Computed values

B2 CoAl in Pm-3m, Ni substituting for Co, 1 in 16 by MS-PBEl -> density of electronic states g(E) within roughly 0.4 eV on either side of the Fermi level 0.488 states/eV per atom
Sc3IrGa3 in C2/m, Al substituting for Ga (next to 1 Ga and 3 Ir), 1 in 18 by DFT-r2SCAN -> density of electronic states g(E) within roughly 0.4 eV on either side of the Fermi level 0.613 states/eV per atom
orthorhombic Ge₇C in Pmm2, germanium-site phosphorus (site 2 of 5), x_P = 3.57% by DFT-r2SCAN -> density of electronic states g(E) within roughly 0.4 eV on either side of the Fermi level 0.101 states/eV per atom
ZrPS in C2/m, neutral N interstitial, 30-atom cell by DFT (LDA) -> density of electronic states g(E) within roughly 0.4 eV on either side of the Fermi level 0.164 states/eV per atom
MgZn4 in C2/m, Ga substituting for Zn (site 1 of 2), 1 in 24 by DFT-HSE06 (remark: doubtful) -> density of electronic states g(E) within roughly 0.4 eV on either side of the Fermi level 0.270 states/eV per atom
tetragonal Ti₃Cu₄ in I4/mmm, titanium-site bismuth (10-fold site), 1 of 15 replaced by DFT-PBEsol -> density of electronic states g(E) within roughly 0.4 eV on either side of the Fermi level 0.487 states/eV per atom, net spin magnetisation per cell 0.000 μB, largest local spin magnetic moment μ_spin 0.000 μB
tetragonal TaRuPt₂ in P4/mmm by OFR2 -> density of electronic states g(E) within roughly 0.4 eV on either side of the Fermi level 0.535 states/eV per atom
Bi2Te3-type diindium tritelluride in R3̄m, indium-site tantalum, x_Ta = 25% by r2SCAN+rVV10 -> density of electronic states g(E) within roughly 0.4 eV on either side of the Fermi level 0.477 states/eV per atom
monoclinic Sc₂AsTe in C2/m by DFT-HSE06 -> density of electronic states g(E) within roughly 0.4 eV on either side of the Fermi level 0.367 states/eV per atom
trigonal Co₂AlSi₂ in P3̄m1, silicon-site germanium, 1 of 18 replaced by DFT-PBEsol -> density of electronic states g(E) within roughly 0.4 eV on either side of the Fermi level 0.338 states/eV per atom
TiZn in P4/mmm by DFT-PBEsol -> density of electronic states g(E) within roughly 0.4 eV on either side of the Fermi level 1.008 states/eV per atom
hexagonal Ag₆InSn in P6̄m2, neutral antisite tin on the silver sublattice (site 1 of 2), cell size N_atoms = 24 by r2SCAN+D3(BJ)-ATM+SOC (remark: doubtful) -> density of electronic states g(E) within roughly 0.4 eV on either side of the Fermi level 0.282 states/eV per atom
TiAg2Al9 in P4/mmm, Zn substituting for Ag, 1 in 8 by DFT-r2SCAN -> density of electronic states g(E) within roughly 0.4 eV on either side of the Fermi level 0.386 states/eV per atom
cubic Sc₇In in Fm3̄m, scandium-site lutetium (next to 2 In and 10 Sc), 1 of 28 replaced by DFT-r2SCAN (remark: doubtful: the average over energy may be far from the value at the Fermi level itself, and can even change the other way) -> density of electronic states g(E) within roughly 0.4 eV on either side of the Fermi level 1.381 states/eV per atom
tetragonal ditungsten boride in I4/mcm by DFT-PBEsol -> density of electronic states g(E) within roughly 0.4 eV on either side of the Fermi level 0.547 states/eV per atom
Cu3Au-type TiIr₃, iridium-site arsenic, 1 of 24 replaced by vdW-DF2 -> density of electronic states g(E) within roughly 0.4 eV on either side of the Fermi level 0.620 states/eV per atom
rhombohedral Ba₈Pd₃P in R3̄m, neutral palladium monovacancy, cell size N_atoms = 24 by DFT-PBEsol -> density of electronic states g(E) within roughly 0.4 eV on either side of the Fermi level 0.899 states/eV per atom
tetragonal ZnNi₂Se₄ in I4₁/amd, zinc-site aluminum, 1 of 4 replaced by OFR2 -> density of electronic states g(E) within roughly 0.4 eV on either side of the Fermi level 0.642 states/eV per atom
orthorhombic SrMgPd in Pnma by DFT-r2SCAN -> density of electronic states g(E) within roughly 0.4 eV on either side of the Fermi level 0.421 states/eV per atom
tetragonal TiNi₅Cu₂ in I4/mmm, neutral titanium monovacancy, cell size N_atoms = 32 by DFT-PBEsol -> density of electronic states g(E) within roughly 0.4 eV on either side of the Fermi level 1.063 states/eV per atom, spin polarization around the Fermi energy -15.45 %, net spin magnetisation per cell 2.855 μB, largest local spin magnetic moment μ_spin 0.211 μB
hexagonal LaYNi₄Ga₂ in P6̄m2, neutral native gallium interstitial, cell size N_atoms = 32 by DFT-HSE06 -> density of electronic states g(E) within roughly 0.4 eV on either side of the Fermi level 0.486 states/eV per atom
1T-niobium ditelluride in P3̄m1 by HSE06+D3(BJ) -> density of electronic states g(E) within roughly 0.4 eV on either side of the Fermi level 0.508 states/eV per atom
YV4Fe8 in I4/mmm by DFT-r2SCAN (remark: doubtful) -> density of electronic states g(E) within roughly 0.4 eV on either side of the Fermi level 0.730 states/eV per atom, spin polarization around the Fermi energy -3.85 %, largest local spin magnetic moment μ_spin 2.579 μB
W5TaMo3 in Imm2 by DFT-r2SCAN -> density of electronic states g(E) within roughly 0.4 eV on either side of the Fermi level 0.421 states/eV per atom, energy relative to the composition-weighted average of W₅Mo₄ and W₅Ta₄ in their I4/mmm forms -40.08 meV/atom
cubic TiIrCuAl in F4̄3m by AM05 -> density of electronic states g(E) within roughly 0.4 eV on either side of the Fermi level 0.658 states/eV per atom
tetragonal CrMnAl in I4mm by DFT-PBEsol -> density of electronic states g(E) within roughly 0.4 eV on either side of the Fermi level 0.611 states/eV per atom
orthorhombic RuAg₆IrPd in Imm2 by optB88-vdW -> density of electronic states g(E) within roughly 0.4 eV on either side of the Fermi level 0.731 states/eV per atom, spin polarization around the Fermi energy -19.25 %, largest local spin magnetic moment μ_spin 1.391 μB
orthorhombic LaCo₂Pt₂Si in Cmmm by PBEsol+SOC -> density of electronic states g(E) within roughly 0.4 eV on either side of the Fermi level 0.955 states/eV per atom, largest local spin magnetic moment μ_spin 0.856 μB, maximum magnitude of the site-projected orbital moment 0.093 μB
CaLaPdCu in F-43m, Lu substituting for La, 1 in 8 by BLYP -> density of electronic states g(E) within roughly 0.4 eV on either side of the Fermi level 0.664 states/eV per atom
trigonal Ta₂NbWS₈ in P3m1, tantalum-site scandium (site 2 of 2), 1 of 6 replaced by rVV10 -> density of electronic states g(E) within roughly 0.4 eV on either side of the Fermi level 0.481 states/eV per atom
trigonal Nb₂SiSSe in P3m1 by DFT (LDA) -> density of electronic states g(E) within roughly 0.4 eV on either side of the Fermi level 0.456 states/eV per atom
tetragonal SrMg₄La₅ in P4/mmm, lanthanum-site yttrium (8-fold site), 1 of 20 replaced by DFT-PBEsol -> density of electronic states g(E) within roughly 0.4 eV on either side of the Fermi level 1.154 states/eV per atom